First-principles data

Within ωB97M-V/SMD//B3LYP-D4 with no outer waters, aqueous [MoO(OH)2(H2O)3]⁺ (distorted octahedral, doublet) is found to have a Mo–oxo Wiberg bond index of 1.91, a Mo-OH bond order (Wiberg) of 0.82, a WBI_min(Mo–OH2) of 0.21 and a greatest Mo–Ow Wiberg index among the water ligands of 0.30.